Computed values

| formula | space group | case | theory | remark | result |
|---|---|---|---|---|---|
| Ni2Ti2GeSi | P4mm, No. 99 | - | WC | - | density of states within about 0.2 eV of the Fermi energy 0.526 states/eV per atom |
| AlV2 | Cmcm, No. 63 | +3% biaxial strain in the (010) plane | AM05 | - | density of states within about 0.2 eV of the Fermi energy 1.046 states/eV per atom |
| In2AuCu | P4/mmm, No. 123 | at 10 GPa | r²SCAN | - | density of states within about 0.2 eV of the Fermi energy 0.264 states/eV per atom |
| PbAg2SrS4 | I-42m, No. 121 | +1.5% uniaxial strain along [100], other dimensions held | AM05 | - | density of states within about 0.2 eV of the Fermi energy 0.586 states/eV per atom |
| Hf2Si | I4/mcm, No. 140 | - | HSE12s | - | density of states within about 0.2 eV of the Fermi energy 0.275 states/eV per atom |
| IrSr2 | Fm-3m, No. 225 | - | N12 | - | density of states within about 0.2 eV of the Fermi energy 0.891 states/eV per atom; avg. Fermi velocity vF 3.572 10⁵ m/s |
| Nb4CN2 | I-4m2 | - | SOGGA | - | density of states within about 0.2 eV of the Fermi energy 0.460 states/eV per atom |
| PdAuLaGe2 | I-4m2, No. 119 | - | HSE12 | - | density of states within about 0.2 eV of the Fermi energy 0.280 states/eV per atom |
| NbHf2TiC4 | Pmm2, No. 25 | on the lattice of TiTa2NbC4 | r²SCAN | - | density of states within about 0.2 eV of the Fermi energy 0.208 states/eV per atom |
| In3AlNSb3 | Amm2 | - | HSE12s | - | density of states within about 0.2 eV of the Fermi energy 0.161 states/eV per atom |
| RuNa2Br6 | R-3, No. 148 | - | r2SCAN+rVV10 | - | density of states within about 0.2 eV of the Fermi energy 0.521 states/eV per atom; DOS spin polarization near EF -100 %; highest spin magnetic moment among all atomic sites 1.463 Bohr magnetons |
| SnTi3C | Pm-3m, No. 221 | - | GGA-PBEsol | - | density of states within about 0.2 eV of the Fermi energy 1.105 states/eV per atom; arithmetic mean of the Voigt and Reuss shear moduli 43.78 GPa; VRH Young's modulus 120.5 GPa; C11 219.6 GPa; C12 133.9 GPa; C44 44.42 GPa |
| Al3Ni5 | Cmmm, No. 65 | +2% biaxial strain in the (100) plane | LDA | - | density of states within about 0.2 eV of the Fermi energy 0.509 states/eV per atom; E(ε) − E(0) 4.035 meV atom⁻¹; mean biaxial stress (tension positive) 2.243 GPa |
| TiPt5P | P4/mmm | +0.75% shear strain between [110] and [001] | r2SCAN-L | - | density of states within about 0.2 eV of the Fermi energy 0.624 states/eV per atom; E(ε) − E(0) 0.137 meV atom⁻¹; shear stress σs 0.371 GPa |
| Mg2NiAg | Fm-3m | - | r²SCAN | - | density of states within about 0.2 eV of the Fermi energy 0.422 states/eV per atom; avg. Fermi velocity vF 8.135 10⁵ m/s; free-carrier plasma energy averaged over all directions 7.075 eV; direction-averaged resistivity scaling figure of merit (ρ0λ) 8.625 10⁻¹⁶ Ω m² |
| GaCu2TiLa | I-4m2, No. 119 | - | MS-PBEl | - | density of states within about 0.2 eV of the Fermi energy 0.831 states/eV per atom |
| 1T-VSe2 | - | +2% uniaxial strain along [0001] | r2SCAN+rVV10 | - | density of states within about 0.2 eV of the Fermi energy 0.517 states/eV per atom; avg. Fermi velocity vF 1.787 10⁵ m/s; DOS spin polarization near EF 83.82 %; highest spin magnetic moment among all atomic sites 1.320 Bohr magnetons |
| GaPt2Hf | P63/mmc, No. 194 | -0.75% biaxial strain in the (11-20) plane | HSE | - | density of states within about 0.2 eV of the Fermi energy 0.306 states/eV per atom; E(ε) − E(0) 2.024 meV atom⁻¹; mean biaxial stress (tension positive) -2.593 GPa |
| Ta2NbMo3 | R-3m | on the lattice of Hf2NbMo3 | LDA | - | density of states within about 0.2 eV of the Fermi energy 0.761 states/eV per atom |
| ZnPdRhGe | P4mm, No. 99 | - | BEEF-vdW | - | density of states within about 0.2 eV of the Fermi energy 0.552 states/eV per atom; avg. Fermi velocity vF 3.672 10⁵ m/s; free-carrier plasma energy averaged over all directions 4.193 eV; Drude plasma frequency for light polarized in the basal plane 4.584 eV; Drude ħω_p (c-axis component) 3.277 eV; direction-averaged resistivity scaling figure of merit (ρ0λ) 13.02 10⁻¹⁶ Ω m² |
| AgPtW | P4/nmm, No. 129 | +1.2% biaxial strain in the (001) plane | HSE | - | density of states within about 0.2 eV of the Fermi energy 0.333 states/eV per atom; E(ε) − E(0) 4.848 meV atom⁻¹; mean biaxial stress (tension positive) 4.079 GPa |
| TiRh2Al3 | P4/mmm | +0.75% biaxial strain in the (001) plane | AM05 | - | density of states within about 0.2 eV of the Fermi energy 0.405 states/eV per atom; E(ε) − E(0) 1.034 meV atom⁻¹; mean biaxial stress (tension positive) 1.754 GPa |
| MoCr2Al | Fm-3m | - | MS2 | doubtful | density of states within about 0.2 eV of the Fermi energy 0.165 states/eV per atom; avg. Fermi velocity vF 2.834 10⁵ m/s; DOS spin polarization near EF -90.62 %; highest spin magnetic moment among all atomic sites 1.853 Bohr magnetons |
| IrB | P-6m2, No. 187 | - | r2SCAN+SOC | - | density of states within about 0.2 eV of the Fermi energy 0.372 states/eV per atom |